Calculated properties

W2Ta3Ni in P4/mmm; HSE06 (remark: without LO-TO splitting); highest Γ-point phonon frequency 197 cm^-1